Relaxed structures from a DFT study of P on Ge's site at the 90° Shockley partial in Ge (Fd-3m)

They can include metastable forms and reference structures, such as a clean host or a free molecule. Learned potentials proposed many of the starting structures, and made any amorphous part.

The defect in the dipole's cell (Ge575P, charge +1), relaxed in r2SCAN:
576
Lattice="19.6666 -19.7399 -0.006 21.9507 19.7399 -0.0039 0 0 16.0607" pbc="T T T"
Ge 17.183 -13.56 0.047
Ge 24.105 -13.559 0.039
Ge 19.496 -12.738 0.036
Ge 26.372 -12.69 0.028
Ge 12.456 -10.282 0.033
Ge 14.795 -9.449 -0.002
Ge 10.132 -6.041 0.05
Ge 32.081 6.044 0.04
Ge 34.409 6.953 0.048
Ge 27.414 9.459 -0.003
Ge 29.754 10.29 0.032
Ge 15.834 12.71 0.029
Ge 22.714 12.745 0.038
Ge 18.105 13.565 0.04
Ge 25.025 13.567 0.048
Ge 21.937 -16.856 0.1
Ge 17.287 -16.022 0.088
Ge 7.801 -6.945 0.055
Ge 10.12 -3.518 0.072
Ge 33.169 -3.027 0.125
Ge 5.277 -2.87 0.115
Ge 36.928 2.877 0.102
Ge 9.039 3.029 0.115
Ge 32.088 3.515 0.061
Ge 4.54 3.728 0.1
Ge 18.01 16.017 0.102
Ge 24.922 16.028 0.093
Ge 20.276 16.865 0.101
Ge 39.605 -0.416 0.179
Ge 2.586 0.423 0.201
Ge 37.238 0.415 0.243
Ge 4.941 -0.41 0.268
Ge 32.705 -0.652 0.52
Ge 9.485 0.651 0.548
Ge 30.343 -0.663 1.499
Ge 11.862 0.668 1.493
Ge 16.446 -0.414 1.764
Ge 23.397 -0.404 1.826
Ge 18.807 0.416 1.827
Ge 25.757 0.428 1.77
Ge 29.775 -10.225 1.937
Ge 32.088 -7.093 1.935
Ge 25.226 -6.99 1.94
Ge 20.665 -6.162 1.942
Ge 27.527 -6.187 1.917
Ge 20.775 -3.7 1.899
Ge 27.584 -3.747 1.879
Ge 13.73 -3.629 1.898
Ge 29.896 -3.043 1.866
Ge 16.133 -2.863 1.892
Ge 23.109 -2.856 1.889
Ge 19.097 2.869 1.889
Ge 26.073 2.876 1.891
Ge 12.306 3.049 1.864
Ge 28.474 3.643 1.899
Ge 21.43 3.71 1.9
Ge 14.619 3.755 1.877
Ge 14.678 6.195 1.919
Ge 21.542 6.171 1.943
Ge 16.977 7.001 1.941
Ge 10.12 7.1 1.937
Ge 12.432 10.233 1.942
Ge 20.662 -13.563 2.05
Ge 15.997 -12.745 2.049
Ge 22.955 -12.733 2.04
Ge 15.972 -10.271 2.01
Ge 22.916 -10.277 1.994
Ge 18.302 -9.454 1.995
Ge 11.29 -9.423 2.042
Ge 25.207 -9.435 1.981
Ge 18.335 -6.989 1.952
Ge 11.305 -6.912 2.044
Ge 34.358 -6.247 2.042
Ge 13.664 -6.115 1.958
Ge 28.545 6.126 1.956
Ge 7.849 6.256 2.048
Ge 30.906 6.916 2.037
Ge 23.872 6.999 1.952
Ge 16.998 9.448 1.982
Ge 30.922 9.428 2.038
Ge 23.908 9.464 1.996
Ge 19.291 10.284 1.995
Ge 26.237 10.281 2.009
Ge 19.254 12.739 2.042
Ge 26.214 12.754 2.049
Ge 18.477 -16.849 2.105
Ge 20.769 -16.019 2.097
Ge 13.671 -13.584 2.065
Ge 6.589 -6.147 2.069
Ge 34.305 -3.817 2.115
Ge 6.509 -3.671 2.108
Ge 36.525 -2.887 2.112
Ge 8.827 -2.768 2.119
Ge 33.384 2.78 2.109
Ge 5.688 2.896 2.119
Ge 35.703 3.681 2.098
Ge 7.91 3.825 2.111
Ge 21.546 13.571 2.051
Ge 21.44 16.028 2.101
Ge 23.73 16.857 2.108
Ge 1.461 -0.42 2.195
Ge 40.725 0.427 2.182
Ge 36.155 -0.438 2.288
Ge 6.049 0.444 2.299
Ge 8.43 -0.325 2.486
Ge 33.779 0.338 2.454
Ge 12.929 -0.311 3.576
Ge 29.277 0.324 3.579
Ge 26.88 -0.416 3.748
Ge 15.328 0.426 3.748
Ge 19.926 -0.418 3.841
Ge 22.279 0.43 3.842
Ge 28.628 -9.445 3.946
Ge 28.629 -7.026 3.929
Ge 30.944 -6.324 3.928
Ge 24.115 -6.147 3.943
Ge 30.951 -3.923 3.896
Ge 17.283 -3.698 3.906
Ge 24.218 -3.688 3.9
Ge 19.643 -2.872 3.903
Ge 26.536 -2.861 3.877
Ge 12.56 -2.762 3.898
Ge 29.649 2.773 3.894
Ge 15.669 2.872 3.877
Ge 22.564 2.884 3.903
Ge 17.986 3.7 3.901
Ge 24.923 3.71 3.905
Ge 11.257 3.933 3.897
Ge 18.089 6.161 3.945
Ge 11.261 6.334 3.933
Ge 13.577 7.035 3.932
Ge 26.37 -12.69 4.043
Ge 12.457 -10.281 4.049
Ge 19.463 -10.275 4.008
Ge 26.338 -10.256 3.993
Ge 14.796 -9.448 4.013
Ge 21.774 -9.447 3.996
Ge 14.826 -6.964 3.971
Ge 21.805 -6.986 3.954
Ge 17.18 -6.165 3.954
Ge 25.029 6.176 3.954
Ge 20.401 6.995 3.955
Ge 27.382 6.975 3.968
Ge 13.579 9.454 3.952
Ge 20.434 9.455 3.997
Ge 27.414 9.458 4.012
Ge 15.869 10.265 3.997
Ge 22.745 10.284 4.008
Ge 29.755 10.286 4.046
Ge 15.838 12.698 4.049
Ge 21.935 -16.856 4.113
Ge 17.29 -16.018 4.106
Ge 17.186 -13.558 4.062
Ge 24.103 -13.56 4.054
Ge 19.498 -12.737 4.052
Ge 7.802 -6.948 4.07
Ge 10.133 -6.042 4.065
Ge 10.121 -3.519 4.087
Ge 33.167 -3.014 4.126
Ge 5.276 -2.869 4.129
Ge 36.934 2.881 4.12
Ge 9.039 3.029 4.131
Ge 32.088 3.527 4.08
Ge 4.538 3.728 4.114
Ge 32.079 6.05 4.059
Ge 34.41 6.954 4.064
Ge 22.712 12.746 4.052
Ge 18.105 13.566 4.057
Ge 25.024 13.568 4.062
Ge 18.008 16.019 4.113
Ge 24.921 16.029 4.107
Ge 20.275 16.865 4.117
Ge 39.624 -0.414 4.203
Ge 2.576 0.422 4.211
Ge 4.935 -0.41 4.28
Ge 37.27 0.421 4.267
Ge 32.719 -0.635 4.55
Ge 9.487 0.651 4.563
Ge 30.348 -0.657 5.506
Ge 11.862 0.668 5.508
Ge 16.448 -0.414 5.781
Ge 23.401 -0.405 5.842
Ge 18.81 0.415 5.844
Ge 25.76 0.426 5.78
Ge 32.087 -7.09 5.946
Ge 27.527 -6.184 5.931
Ge 20.775 -3.699 5.915
Ge 27.586 -3.746 5.891
Ge 13.731 -3.629 5.914
Ge 29.898 -3.037 5.875
Ge 16.134 -2.863 5.907
Ge 23.108 -2.856 5.904
Ge 19.098 2.868 5.905
Ge 26.074 2.875 5.905
Ge 12.306 3.05 5.879
Ge 28.476 3.642 5.908
Ge 21.431 3.71 5.915
Ge 14.619 3.755 5.893
Ge 14.678 6.195 5.935
Ge 15.972 -10.271 6.025
Ge 22.917 -10.276 6.009
Ge 29.775 -10.225 5.951
Ge 18.302 -9.454 6.011
Ge 25.208 -9.434 5.996
Ge 18.335 -6.988 5.967
Ge 25.227 -6.989 5.955
Ge 20.665 -6.162 5.957
Ge 13.664 -6.115 5.974
Ge 28.545 6.125 5.97
Ge 21.542 6.172 5.957
Ge 16.977 7.002 5.959
Ge 23.872 6.998 5.967
Ge 10.12 7.101 5.952
Ge 16.999 9.449 6.002
Ge 23.908 9.463 6.011
Ge 12.432 10.236 5.957
Ge 19.292 10.284 6.011
Ge 26.237 10.281 6.023
Ge 18.481 -16.848 6.121
Ge 20.773 -16.019 6.113
Ge 13.673 -13.583 6.081
Ge 20.662 -13.562 6.066
Ge 15.998 -12.744 6.064
Ge 22.956 -12.732 6.055
Ge 11.29 -9.423 6.058
Ge 11.305 -6.912 6.06
Ge 34.358 -6.246 6.055
Ge 6.588 -6.146 6.082
Ge 34.301 -3.815 6.116
Ge 6.508 -3.67 6.122
Ge 36.523 -2.888 6.123
Ge 8.827 -2.768 6.134
Ge 33.385 2.781 6.127
Ge 5.686 2.896 6.133
Ge 35.703 3.682 6.113
Ge 7.909 3.825 6.126
Ge 7.849 6.256 6.062
Ge 30.906 6.915 6.056
Ge 30.922 9.428 6.057
Ge 19.256 12.738 6.056
Ge 26.214 12.754 6.063
Ge 21.548 13.571 6.067
Ge 21.442 16.027 6.114
Ge 23.732 16.857 6.124
Ge 1.47 -0.42 6.218
Ge 40.736 0.429 6.205
Ge 36.164 -0.438 6.299
Ge 6.047 0.444 6.311
Ge 8.429 -0.325 6.499
Ge 33.791 0.342 6.487
Ge 12.928 -0.311 7.59
Ge 29.277 0.326 7.583
Ge 26.882 -0.415 7.761
Ge 15.327 0.426 7.762
Ge 28.629 -7.025 7.942
Ge 30.944 -6.324 7.942
Ge 30.947 -3.923 7.906
Ge 17.283 -3.698 7.922
Ge 24.218 -3.687 7.915
Ge 19.644 -2.872 7.919
Ge 26.536 -2.86 7.888
Ge 12.56 -2.761 7.913
Ge 19.932 -0.418 7.858
Ge 22.287 0.429 7.859
Ge 29.645 2.773 7.907
Ge 15.669 2.872 7.891
Ge 22.565 2.884 7.919
Ge 17.987 3.698 7.916
Ge 24.925 3.709 7.92
Ge 11.257 3.934 7.912
Ge 11.261 6.336 7.948
Ge 13.577 7.037 7.947
Ge 19.463 -10.275 8.023
Ge 26.339 -10.255 8.008
Ge 14.795 -9.45 8.029
Ge 21.775 -9.446 8.011
Ge 28.628 -9.444 7.961
Ge 14.826 -6.965 7.987
Ge 21.805 -6.986 7.97
Ge 17.18 -6.165 7.97
Ge 24.116 -6.146 7.957
Ge 18.091 6.158 7.96
Ge 25.029 6.175 7.969
Ge 20.402 6.995 7.97
Ge 27.381 6.975 7.982
Ge 13.579 9.457 7.966
Ge 20.435 9.455 8.012
Ge 27.414 9.459 8.026
Ge 15.866 10.274 8.016
Ge 22.746 10.284 8.023
Ge 21.937 -16.855 8.129
Ge 17.293 -16.02 8.121
Ge 17.186 -13.559 8.078
Ge 24.105 -13.558 8.069
Ge 19.498 -12.737 8.067
Ge 26.372 -12.689 8.058
Ge 12.456 -10.282 8.065
Ge 7.8 -6.944 8.085
Ge 10.132 -6.041 8.08
Ge 10.121 -3.517 8.102
Ge 33.164 -3.017 8.131
Ge 5.278 -2.869 8.144
Ge 36.935 2.879 8.133
Ge 9.039 3.03 8.145
Ge 32.086 3.513 8.1
Ge 4.54 3.729 8.131
Ge 32.08 6.044 8.079
Ge 34.409 6.952 8.079
Ge 29.753 10.292 8.06
Ge 15.835 12.713 8.068
Ge 22.714 12.745 8.067
Ge 18.108 13.565 8.07
Ge 25.025 13.567 8.077
Ge 18.013 16.016 8.119
Ge 24.922 16.028 8.123
Ge 20.28 16.865 8.132
Ge 39.629 -0.416 8.225
Ge 2.586 0.424 8.229
Ge 4.941 -0.409 8.297
Ge 37.27 0.421 8.279
Ge 32.718 -0.644 8.574
Ge 9.485 0.651 8.578
Ge 30.349 -0.65 9.513
Ge 11.861 0.668 9.522
Ge 16.447 -0.414 9.794
Ge 25.776 0.425 9.801
Ge 27.53 -6.182 9.946
Ge 20.776 -3.7 9.931
Ge 27.586 -3.742 9.904
Ge 13.73 -3.629 9.929
Ge 29.897 -3.028 9.883
Ge 16.133 -2.863 9.922
Ge 23.11 -2.855 9.919
Ge 23.409 -0.404 9.862
Ge 18.808 0.415 9.857
Ge 19.098 2.868 9.919
Ge 26.074 2.875 9.922
Ge 12.306 3.049 9.894
Ge 28.474 3.645 9.921
Ge 21.431 3.71 9.93
Ge 14.619 3.755 9.907
Ge 14.678 6.194 9.949
Ge 15.969 -10.276 10.041
Ge 22.918 -10.275 10.024
Ge 29.777 -10.221 9.966
Ge 18.3 -9.457 10.026
Ge 25.209 -9.432 10.011
Ge 32.091 -7.085 9.959
Ge 18.334 -6.99 9.983
Ge 25.229 -6.987 9.97
Ge 20.665 -6.163 9.972
Ge 13.664 -6.114 9.989
Ge 28.543 6.129 9.985
Ge 21.542 6.172 9.972
Ge 16.978 6.999 9.972
Ge 23.872 6.999 9.981
Ge 10.121 7.104 9.968
Ge 17 9.445 10.014
Ge 23.908 9.464 10.025
Ge 12.435 10.238 9.972
Ge 19.292 10.283 10.025
Ge 26.237 10.281 10.039
Ge 18.483 -16.848 10.137
Ge 20.774 -16.017 10.129
Ge 13.665 -13.594 10.096
Ge 20.664 -13.561 10.081
Ge 15.994 -12.752 10.08
Ge 22.957 -12.73 10.07
Ge 11.289 -9.421 10.073
Ge 11.305 -6.911 10.075
Ge 34.355 -6.225 10.08
Ge 6.589 -6.145 10.098
Ge 34.304 -3.78 10.131
Ge 6.509 -3.67 10.138
Ge 36.545 -2.896 10.14
Ge 8.827 -2.768 10.149
Ge 5.689 2.897 10.149
Ge 35.704 3.664 10.132
Ge 7.911 3.827 10.141
Ge 7.851 6.258 10.078
Ge 30.902 6.925 10.066
Ge 30.92 9.435 10.069
Ge 19.257 12.738 10.071
Ge 26.214 12.754 10.079
Ge 21.55 13.568 10.082
Ge 21.443 16.025 10.131
Ge 23.733 16.857 10.139
Ge 1.475 -0.419 10.23
Ge 40.745 0.43 10.221
Ge 33.375 2.762 10.164
Ge 36.202 -0.453 10.331
Ge 6.05 0.445 10.329
Ge 8.43 -0.325 10.515
Ge 33.813 0.303 10.513
Ge 12.928 -0.311 11.605
Ge 29.304 0.339 11.594
Ge 26.897 -0.414 11.792
Ge 15.327 0.426 11.777
Ge 30.95 -3.902 11.915
Ge 17.282 -3.698 11.936
Ge 24.22 -3.686 11.932
Ge 19.642 -2.872 11.934
Ge 26.541 -2.858 11.904
Ge 12.56 -2.761 11.928
Ge 19.927 -0.418 11.871
Ge 22.281 0.429 11.87
Ge 29.642 2.787 11.926
Ge 15.669 2.872 11.906
Ge 22.564 2.884 11.934
Ge 17.987 3.698 11.931
Ge 24.923 3.711 11.935
Ge 11.257 3.933 11.927
Ge 19.463 -10.275 12.039
Ge 26.344 -10.249 12.023
Ge 14.795 -9.449 12.043
Ge 21.775 -9.446 12.026
Ge 28.635 -9.434 11.976
Ge 14.825 -6.964 12.001
Ge 21.806 -6.985 11.985
Ge 28.638 -7.011 11.958
Ge 30.96 -6.312 11.956
Ge 17.179 -6.165 11.985
Ge 24.117 -6.145 11.973
Ge 18.091 6.158 11.975
Ge 25.028 6.176 11.984
Ge 11.262 6.335 11.963
Ge 13.577 7.035 11.961
Ge 20.402 6.995 11.985
Ge 27.381 6.975 11.999
Ge 13.579 9.454 11.981
Ge 20.435 9.455 12.028
Ge 27.414 9.459 12.042
Ge 15.867 10.268 12.026
Ge 22.746 10.283 12.039
Ge 21.94 -16.855 12.145
Ge 17.295 -16.018 12.137
Ge 17.187 -13.559 12.093
Ge 24.107 -13.555 12.084
Ge 19.499 -12.736 12.082
Ge 26.375 -12.684 12.073
Ge 12.456 -10.28 12.079
Ge 7.801 -6.945 12.101
Ge 10.132 -6.041 12.095
Ge 10.121 -3.518 12.117
Ge 32.072 3.544 12.107
Ge 4.542 3.731 12.146
Ge 32.075 6.065 12.087
Ge 34.41 6.955 12.093
Ge 29.753 10.291 12.077
Ge 15.839 12.704 12.077
Ge 22.714 12.744 12.083
Ge 18.111 13.557 12.088
Ge 25.025 13.567 12.093
Ge 18.016 16.006 12.144
Ge 24.922 16.028 12.138
Ge 20.28 16.862 12.148
Ge 33.17 -2.981 12.176
Ge 5.278 -2.869 12.16
Ge 39.641 -0.417 12.237
Ge 2.585 0.424 12.246
Ge 36.939 2.878 12.153
Ge 9.039 3.029 12.161
Ge 4.94 -0.409 12.313
Ge 37.292 0.423 12.306
P 32.701 -0.657 12.549
Ge 9.486 0.651 12.594
Ge 30.33 -0.668 13.536
Ge 11.862 0.668 13.537
Ge 16.446 -0.414 13.809
Ge 25.758 0.43 13.811
Ge 20.774 -3.7 13.946
Ge 27.583 -3.737 13.923
Ge 13.73 -3.629 13.944
Ge 29.917 -3.054 13.916
Ge 16.133 -2.863 13.937
Ge 23.108 -2.856 13.934
Ge 23.397 -0.404 13.872
Ge 18.807 0.415 13.872
Ge 19.098 2.868 13.934
Ge 26.071 2.877 13.937
Ge 12.306 3.049 13.909
Ge 28.472 3.643 13.945
Ge 21.431 3.71 13.945
Ge 14.619 3.755 13.922
Ge 22.919 -10.273 14.039
Ge 29.776 -10.223 13.981
Ge 18.299 -9.457 14.041
Ge 25.211 -9.431 14.026
Ge 32.087 -7.089 13.977
Ge 18.333 -6.991 13.998
Ge 25.23 -6.984 13.985
Ge 20.664 -6.163 13.987
Ge 27.535 -6.18 13.963
Ge 13.664 -6.115 14.004
Ge 28.543 6.127 14.002
Ge 14.678 6.194 13.965
Ge 21.542 6.172 13.988
Ge 16.978 7 13.987
Ge 23.872 6.998 13.997
Ge 10.121 7.102 13.982
Ge 16.999 9.447 14.029
Ge 23.908 9.463 14.041
Ge 12.433 10.235 13.986
Ge 19.293 10.282 14.042
Ge 20.775 -16.017 14.143
Ge 13.664 -13.593 14.111
Ge 20.664 -13.561 14.096
Ge 15.992 -12.751 14.094
Ge 22.958 -12.73 14.085
Ge 15.969 -10.276 14.055
Ge 11.289 -9.422 14.088
Ge 11.305 -6.911 14.09
Ge 34.353 -6.236 14.076
Ge 6.588 -6.146 14.114
Ge 33.361 2.768 14.129
Ge 35.692 3.666 14.141
Ge 7.85 6.257 14.093
Ge 30.902 6.922 14.087
Ge 30.92 9.433 14.086
Ge 26.237 10.281 14.054
Ge 19.258 12.736 14.09
Ge 26.214 12.754 14.094
Ge 21.549 13.569 14.097
Ge 21.443 16.026 14.147
Ge 18.484 -16.848 14.153
Ge 34.306 -3.798 14.167
Ge 6.509 -3.67 14.154
Ge 36.537 -2.899 14.153
Ge 8.827 -2.768 14.164
Ge 1.474 -0.419 14.249
Ge 40.743 0.428 14.24
Ge 5.688 2.896 14.164
Ge 7.91 3.826 14.157
Ge 23.733 16.857 14.155
Ge 36.147 -0.456 14.304
Ge 6.05 0.444 14.344
Ge 33.74 0.298 14.445
Ge 8.43 -0.325 14.531
Ge 12.927 -0.311 15.62
Ge 29.274 0.332 15.64
Ge 26.869 -0.415 15.792
Ge 15.326 0.426 15.792
Ge 24.217 -3.688 15.944
Ge 19.642 -2.872 15.949
Ge 26.537 -2.858 15.925
Ge 12.56 -2.761 15.943
Ge 19.926 -0.418 15.886
Ge 22.279 0.43 15.886
Ge 29.646 2.779 15.944
Ge 15.669 2.872 15.922
Ge 22.563 2.884 15.949
Ge 17.987 3.698 15.946
Ge 11.258 3.933 15.942
Ge 26.338 -10.256 16.039
Ge 21.774 -9.447 16.041
Ge 28.628 -9.447 15.992
Ge 14.825 -6.964 16.016
Ge 21.804 -6.987 15.999
Ge 28.628 -7.028 15.976
Ge 30.945 -6.334 15.976
Ge 17.179 -6.165 16
Ge 24.116 -6.147 15.988
Ge 30.954 -3.934 15.953
Ge 17.282 -3.698 15.951
Ge 24.922 3.71 15.952
Ge 18.091 6.158 15.989
Ge 25.028 6.176 16
Ge 11.261 6.335 15.978
Ge 13.577 7.036 15.976
Ge 20.402 6.994 16.001
Ge 27.381 6.975 16.015
Ge 13.579 9.456 15.996
Ge 20.435 9.454 16.044
Ge 15.866 10.273 16.039
Ge 19.462 -10.276 16.053
Ge 22.745 10.283 16.054
